Computed values

Mo3TeS2Se3 (space group Cm) by evGW0@r2SCAN -> calculated band gap 1.26 eV
BeZn3S4 (space group P-43m) by ωB97X -> calculated band gap 8.70 eV
rock-salt GaN by DFT-HSE06 -> calculated band gap 1.90 eV [measured: GaN (wurtzite, P63mc): band gap 3.39 eV (298 K)]
Ga4AlN2Sb3 (space group R3m) by HISS -> calculated band gap 0.00 eV
beryllium cadmium zinc selenide BeCdZn₂Se₄ (space group R3m, #160) by DFT-HSE06 -> calculated band gap 2.12 eV
strontium palladium oxide Sr₂PdO₄ (space group Cmmm, #65) by r2SCAN+D3(BJ) -> calculated band gap 0.97 eV
Ga₃NP₂ (space group I4̄m2, #119), -2% uniaxial strain parallel to [001] by DFT (LDA) -> calculated band gap 0.34 eV
β-ZrSi by HISS -> calculated band gap 0.00 eV [measured: ZrSi (phase not stated): band gap 0 eV (metallic, no gap)]